Ti(CH3NCH2)(N(CH3)2)Cl2 adsorbed on N/Ti-terminated TiN(100) was studied in rev-vdW-DF2, where its shortest bond from adsorbate Ti to surface N equals 2.08 Å, its shortest bond from adsorbate Ti to surface Ti equals 2.98 Å, its shortest bond from adsorbate C to surface Ti equals 2.38 Å, its shortest bond from adsorbate N to surface Ti equals 2.20 Å, its shortest bond from adsorbate Cl to surface Ti equals 2.48 Å and its Ti-C bond length within the adsorbate equals 2.31 Å.